First-principles data

Sc4Co3Cu in P4/mmm by r2SCAN → elastic constant C$_{11}$ 177 GPa, elastic constant C$_{12}$ 53.2 GPa, elastic constant C$_{13}$ 64.9 GPa, elastic constant C$_{33}$ 167 GPa, elastic constant C$_{44}$ 55.2 GPa, elastic constant C$_{66}$ 56.6 GPa